DFT results

At the r2SCAN+rVV10 level, Ta3Ru8Al3Sn2 (R-3m) shows an E$_{form}$ of -0.64 eV per atom.
According to an optimally tuned hybrid (PBE-based, with a spin-orbit correction), CoSbS (Pbca) has an offset of the lowest direct gap above the band gap, calculated with the optimally tuned hybrid of 0.02 eV.
At the DFT (r2SCAN) level, LiAl$_{2}$TaW$_{2}$N$_{6}$ (C222$_{1}$) shows an E$_{form}$ of -1.16 eV per atom.
At the DFT (r2SCAN) level, NiZn$_{4}$ (Im$\bar{3}$m) shows an E$_{form}$ of -0.06 eV per atom.